Compound	Case	Functional	Remark	Cl 2p3/2 XPS chemical shift referenced to the Cl atom bonded to Hf in the free HfCl₄ molecule [eV]
a-SiO₂ carrying 2.1 trimethylsilyloxy groups and 2.1 OH per square nanometre	Cl atom (bonded to Hf; Cl-Hf 2.40 Å; one of 2 alike) of intact adsorbed HfCl4, surface coverage 0.69 nm⁻²	HSE06 ΔSCF on r2SCAN+rVV10 geometries	not checked against measurements; one small patch, and a learned potential made the glass; the surface is metastable, as it has a lower form	-3.01